DFT results

Q: What does TASK give for oxygen vacancy near the Al2O3/Al0.25Ga0.75N(0001) interface (3.9 Å into amorphous Al2O3 from interface 2 (N face, (000-1), of Al0.25Ga0.75N), site bonded to 4 Al) (remark: one site in one model; shallow levels aren't counted; a lower structure may be missing)?
A: The stable charge with the Fermi level at the VBM of Al0.25Ga0.75N is 2 e and the stable charge with the Fermi level at the CBM of Al0.25Ga0.75N is 0.00 e.

Task: estimate the HISS result for a 2Ga+1Al-backed N dangling-bond trap near Si3N4 on polar-face Al0.25Ga0.75N (d = 1.1 Å into Al0.25Ga0.75N, interface 2: N-polar Al0.25Ga0.75N(000-1)/Si3N4) (remark: one site in one model; shallow levels aren't counted).
Answer: stable charge with the Fermi level at the VBM of Al0.25Ga0.75N 0.00 e and stable charge with the Fermi level at the CBM of Al0.25Ga0.75N -1 e